Computed values

[r2SCAN+D3(BJ)] NbMo2S3Se3 (P3m1): lattice constant a = 3.292 Å, unit cell dimension c = 18.61 Å, density = 5.873 g/cm3, average nearest-neighbour interatomic distance = 2.466 Å, distance from niobium to the closest atom in its first coordination shell = 2.446 Å, longest center-to-vertex distance in the Nb coordination polyhedron = 2.574 Å